Y4PdCu2Zn [R-3m], (11-20) surface, 12.2 Å film; HSE06; calculated energy gap: 0.0 eV
Cd₄PbTe₅ (1 0 0) surface [Imm2], film 6.9 angstroms in thickness; LDA; E_vac − E_CBM: 4.1 eV
BaAuCu [P-6m2]; HISS (remark: doubtful); electronic DOS in a window of about ±0.4 eV centered on the Fermi energy: 0.321 states/eV per atom
Cu₄Ca₂SiGe [P3̄m1]; PET-OMAD-S (machine-learned potential); bulk modulus B: 63 GPa
hcp Co (0001) surface, film 9.9 angstroms in thickness; LDA; electronic DOS in a window of about ±0.2 eV centered on the Fermi energy: 0.962 states/eV per atom; electron spin polarization in an energy window around E_F: -57.24 %; largest single-site spin moment (m_max): 1.670 μ_B; spin-orbit-induced magnetic anisotropy energy (positive for an easy axis): 0.075 meV per atom; magnetocrystalline anisotropy energy per unit film area (positive for an easy axis): 1.181 mJ/m²; orbital moment of the most magnetic element: 0.067 μ_B
In₁₂AgMg₃ [P4/mmm], V_{In}× (site 3 of 5), 32-atom simulation cell, with respect to the elemental phases; GGA-PBEsol; energy of formation: 0.5 eV
Ir₄Re [I4/m]; r²SCAN+SOC; electronic DOS in a window of about ±0.4 eV centered on the Fermi energy: 0.835 states/eV per atom
IrFe₄ (1 1 0) surface [I4/m], film 13.7 angstroms in thickness; r²SCAN; electron work function: 3.8 eV
PdLuLiGe [F4̄3m], V_{Pd}×, 32-atom simulation cell, with respect to the elemental phases; revTPSS (remark: doubtful: it includes the strain energy of another functional's geometry); energy of formation: 1.9 eV
InY₃Mg₂ [P3̄m1], Cd_{In}, 16.7% Cd doping; GGA-PBEsol; electronic DOS in a window of about ±0.4 eV centered on the Fermi energy: 0.892 states/eV per atom
Ti8AlC4 [C2/m], neutral C interstitial, 26-atom cell, from the pure elements; r²SCAN; energy of formation: -0.9 eV
BeTl2SiTe4, (100) film, about 8 Å thick (on the ordered crystal's own axes), with S for the outermost Te; r²SCAN; IP: 6.0 eV
AgCu2Al [P4mm], (110) surface, 6.5 Å film; LDA (remark: doubtful: it includes the strain energy of another functional's geometry); γ_surf: 1.4 J m⁻²
NiIrSi [P4/nmm], Ir_{Ni}×, periodic cell with 24 atoms; GGA-PBEsol; electronic DOS in a window of about ±0.4 eV centered on the Fermi energy: 0.769 states/eV per atom
Fe₂SrP₄ [I4/mmm], Zn_{Fe}, 1 out of 8; r²SCAN+rVV10; electronic DOS in a window of about ±0.4 eV centered on the Fermi energy: 0.424 states/eV per atom; electron spin polarization in an energy window around E_F: -15.88 %; net spin magnetic moment per cell: 7.529 μ_B; largest single-site spin moment (m_max): 1.460 μ_B
Sn₄Au₃Sr₂Ge [C222]; r²SCAN; cell parameter a: 6.699 Å; unit cell dimension b: 6.709 Å; length of lattice vector c: 11.32 Å